HSE06 gives IrSi in P4/nmm, #129 a lowest optical-branch frequency at the BZ center (negative for an imaginary mode) of 92.15 cm^-1. PBEsol predicts that Ba$_{2}$Au$_{3}$Ga in Pmm2, #25 has a lowest optical-branch frequency at the BZ center (negative for an imaginary mode) of 48.61 cm^-1. HSE06 gives La$_{2}$Ag$_{2}$Al in Immm, #71 a lowest optical-branch frequency at the BZ center (negative for an imaginary mode) of 59.34 cm^-1. r2SCAN gives CdHgZn$_{2}$Se$_{4}$ in Cm, #8 (+2% [100] uniaxial strain, lateral dimensions fixed) a lowest optical-branch frequency at the BZ center (negative for an imaginary mode) of 25.50 cm^-1. rigid-ion Morse (force field) predicts that NiSiO$_{3}$ in R$\bar{3}$, #148 (-2.25% uniaxial strain parallel to [0001]) has a lowest optical-branch frequency at the BZ center (negative for an imaginary mode) of 177.7 cm^-1. PBEsol gives MgCd$_{3}$O$_{4}$ in P$\bar{4}$3m, #215 (+0.75% uniaxial strain parallel to [110]) a lowest optical-branch frequency at the BZ center (negative for an imaginary mode) of 75.59 cm^-1. r2SCAN predicts that Cd$_{4}$ZnS$_{4}$Se in R3m, #160 (biaxial ε$_{∥}$ = +2.4%, (0001) plane) has a lowest optical-branch frequency at the BZ center (negative for an imaginary mode) of 29.81 cm^-1, an ε$_{∞}$ (isotropic average) of 5.735 and a mean long-wavelength refractive index of 2.395. As measured, YAlO3 (orthorhombic, Pnma) has a thermal conductivity of 11 W/(m K) and a thermal conductivity of 11 W/(m K) (single crystal, 300 K, undoped). r2SCAN predicts that YAlO3 in R32 has a lowest optical-branch frequency at the BZ center (negative for an imaginary mode) of 124.5 cm^-1, an average κ$_{L}$ at 300 K of 3.282 W m-1 K-1, a lattice thermal conductivity perpendicular to the c axis at 300 K of 3.493 W m-1 K-1, a lattice thermal conductivity in the c direction at 300 K of 2.860 W m-1 K-1 and an isotopically pure lattice thermal conductivity κ$_{pure}$ at 300 K, averaged over x, y and z of 3.282 W m-1 K-1. PET-OMat-S (machine-learned potential) gives MgIn2SnN4 in I-42m a lowest optical-branch frequency at the BZ center (negative for an imaginary mode) of 131.0 cm^-1. EAM (force field) predicts that PtPd$_{2}$ in P$\bar{3}$m1, #164 ((0001) in-plane biaxial strain of +3%, no out-of-plane cell relaxation) has a lowest optical-branch frequency at the BZ center (negative for an imaginary mode) of 56.38 cm^-1. SevenNet-l3i5 (machine-learned potential) gives Hf$_{2}$S in P6$_{3}$/mmc, #194 (+2.4% uniaxial strain parallel to [11$\bar{2}$0]) a lowest optical-branch frequency at the BZ center (negative for an imaginary mode) of 46.60 cm^-1. PET-OMAD-S (machine-learned potential) gives SnGe$_{4}$Pb in P3m1, #156 (remark: metallic, and in good metals electrons carry most of the heat; the lattice part leaves out scattering by electrons, so may be too high) a lowest optical-branch frequency at the BZ center (negative for an imaginary mode) of 27.11 cm^-1, an average κ$_{L}$ at 300 K of 6.899 W m-1 K-1, a lattice thermal conductivity perpendicular to the c axis at 300 K of 7.553 W m-1 K-1, a lattice thermal conductivity in the c direction at 300 K of 5.590 W m-1 K-1 and an isotopically pure lattice thermal conductivity κ$_{pure}$ at 300 K, averaged over x, y and z of 7.110 W m-1 K-1. r2SCAN gives Ga2Al2BP5 in R3m (+1% biaxial strain in the (10-10) plane) a lowest optical-branch frequency at the BZ center (negative for an imaginary mode) of 69.94 cm^-1. GFN1-xTB (tight binding) gives V3C2N in Immm a lowest optical-branch frequency at the BZ center (negative for an imaginary mode) of 164.3 cm^-1. N12 gives In$_{3}$BN$_{3}$P in P3m1, #156 (biaxial ε$_{∥}$ = +2%, (11$\bar{2}$0) plane) a lowest optical-branch frequency at the BZ center (negative for an imaginary mode) of 61.01 cm^-1. HSE06 predicts that Y$_{4}$Au$_{3}$Cd in P4/mmm, #123 has a lowest optical-branch frequency at the BZ center (negative for an imaginary mode) of 40.46 cm^-1.